First-principles data

We ran HSE06+D3(BJ) on interstitial hydrogen close to the interface of a-HfO2 on 1L WS2 (monolayer WS2, 0.4 Å from interface 1, O CN = 1 at q = +1, Hf CN = 1 at q = -1) (remark: one site in one model; one charge is only metastable; this method missed its lab check) and found that its transition level above valence band of monolayer WS2 (+1/0) is 3.97 eV, its transition level below conduction band of monolayer WS2 (+1/0) is -1.90 eV, its transition level above valence band of amorphous HfO2 (+1/0) is 5.22 eV and its transition level below conduction band of amorphous HfO2 (+1/0) is 0.33 eV.